Task: estimate the HSE06 result for an O vacancy with added H near the interface of orthorhombic Hf0.5Zr0.5O2(100) on amorphous SiO2 (3.0 Å into the orthorhombic Hf0.5Zr0.5O2 from interface 1) (remark: one site in one model; a metastable level; the passivant doesn't stay bonded at the defect; a nearby site is lower; a lower state of another sort isn't counted; this method missed its lab check).
Answer: position of the +2/+1 level above the valence-band top of orthorhombic Hf0.5Zr0.5O2 1.38 eV

Task: estimate the HSE06-D3(BJ)//r2SCAN+rVV10 result for the etch step *TiF + *O + HF(g) + HF(g) → *TiF-F + *O-H + HF(g), where F is shared with Ti (HF splitting its H-F bond over TiF and O, with a second HF as the proton's relay) on fluorinated anatase TiO2(101), with 5.2 terminal F and 5.2 bridging F per nm² (at a site with one Ti that starts bonded to O at 1.86, O at 1.93, O at 1.93, O at 1.96, O at 2.00 and F at 1.98 Å, 1.16 nm² cell) (remark: not checked against measurements).
Answer: total adsorption energy of the two co-adsorbed reactants (negative for exothermic adsorption) -0.58 eV, ΔE (separated reactants → separated products) 0.72 eV, reaction energy from separated reactants to adsorbed products 0.42 eV and E_des of the gaseous product 0.30 eV

Task: estimate the rev-vdW-DF2 result for the band of the Cu-O stretch of O bonded to three Cu and Hf (mixed with the symmetric Hf-O stretch of O bonded to three Cu and Hf; the higher in wavenumber of 2 such; one mode per cell) at the reacting site after the step HfCl4 → HfCl3* + Cl* on bare Cu2O(111) (1.2 nm² cell) (remark: not checked against measurements; another termination may be more stable; the product may have lower forms).
Answer: integrated IR absorption intensity per cell, polarised along the surface normal 66 km/mol

Task: estimate the PBEsol ΔSCF on r2SCAN+rVV10 geometries result for a C atom (bonded to 3 H and C) of intact adsorbed (1,5-cyclooctadiene)(ethylcyclopentadienyl)iridium on (2×2)-O_fcc/Ir(111) at θ_O = 0.25 (coverage 0.98 per nm²) (remark: not checked against measurements; the hole is probably overscreened in this small cell).
Answer: core-level C 1s binding-energy shift (relative to C bonded to 3 H and C in gaseous Ir(EtCp)(cod), after adding the adsorbate-free surface's work function) 0.26 eV

Q: What does HSE06 ΔSCF on r2SCAN+rVV10 geometries give for a Nb atom (bonded to 5 Cl, and to O of the surface) of intact adsorbed NbCl5 on hydroxylated α-Al2O3(0001), with 15.3 bridging OH per nm² (coverage 0.73 per nm²) (remark: its lab check passed, but had no case like this; its calibration, in a metal, may not carry over; a bond of the surface opens; less sure, as electrons probably drifted into a level that the hole pulls down; less sure for a transition metal in a compound)?
A: The E_B(Nb 3d5/2) (adsorbate-free surface E_vac = 0, calibrated to one experimental line) is 212.27 eV.

Q: What does rev-vdW-DF2 give for the reaction SiH3Cl* → SiH2Cl* + H* on Si-terminated tetragonal WSi2(112) precovered with 4.8 CH3 per nm² (1.24 nm² cell) (remark: the surface itself rearranges; the layer rearranges into a higher form than its reference, and a lower one may exist)?
A: The TS Si···H distance (bond cleavage) is 1.81 angstrom, the TS imaginary mode frequency with a frozen slab (absolute value) is 666 cm^-1, the net Bader charge of the adsorbate at the transition state is -0.36 e and the change in forward activation energy on including zero-point energy is -0.12 eV.

Task: estimate the B3LYP-D4/C-PCM result for the transition state of the first step in aqueous-phase Si-O cleavage of the SiO2 model compound SiF3-OSi(OH)3 by H2O (no further explicit waters, etchant at 1 mol/L, associative path; at this point: Si-O forms).
Answer: interatomic distance r(Si-O) for the bond to the departing group 1.602 angstrom, magnitude of the imaginary frequency ν‡ 148 cm^-1, internuclear distance of the nascent Si–O bond 2.253 angstrom and attack angle relative to the bond to the leaving group 84 °

Q: What does PBEsol give for Be_i migration in tetragonal germanium dioxide (path: the lowest for long-range travel along one line, charge +2) (remark: not checked against measurements)?
A: The lowest principal component of the activation elastic dipole tensor, transition state minus the orientation average of the ground state (positive if the crystal expands) is -3.2 eV, the middle principal value of the elastic dipole difference between the transition state and the orientational average of the ground state, positive for expansion is -0.2 eV and the max. principal value of the migration dipole tensor, transition state minus orientational average of the ground state (> 0 for expansion) is 3.0 eV.

Task: estimate the HSE06 result for interstitial H in amorphous In-Ga-Sn oxide (In:Ga:Sn = 4:1:1) (155-atom sample no. 6) (remark: a learned potential made the glass; the activation energy is too high, to judge by measurements on In-Ga-Zn oxides).
Answer: percolation threshold energy for long-range hopping above the most stable site, charge state +1 1.54 eV

Q: What does LAK on r2SCAN geometries give for an O atom (bonded to 1 Ga and 2 Zn at 1.85 to 1.96 Å) in amorphous In-Ga-Zn oxide (In:Ga:Zn = 1:3:6) (defect-free, quenched sample 5) (remark: such values missed their lab check; a learned potential made the glass)?
A: The ¹⁷O quadrupolar coupling constant C_Q is 4.52 MHz.

Q: What does TASK give for C substituting for Si close to the interface of SiO2 with the polar 4H-SiC surfaces (1.3 Å into the amorphous SiO2 from interface 2, the C face, (000-1), of 4H-SiC against SiO2, at a site bonded to 4 O) (remark: one site in one model; includes a wider rearrangement of the stack; involves a charge that breaks a bond of the interface's own; the same calculation in HSE06 missed its lab check)?
A: The trap energy E_T − E_V for the 0/-2 transition, with E_V of 4H-SiC is 1.87 eV.

Q: What does HSE06 on r2SCAN geometries give for a Ga atom (bonded to 4 O; 3.77 Å from the defect) at an O vacancy with one H 3.4 Å away (charge +1; as H on metal; the missing O was bonded to 2 Ga and 1 Zn; the metals nearest to the vacant site are Ga at 1.7 Å, Ga at 2.0 Å, Zn at 2.1 Å, Ga at 3.3 Å and Zn at 3.4 Å) in amorphous Ga-Zn oxide (Ga:Zn = 2:1) (remark: such values missed their lab check; a learned potential made the glass; the sign means little, as η is near 1)?
A: The gallium-71 quadrupolar coupling C_Q is -22.5 MHz.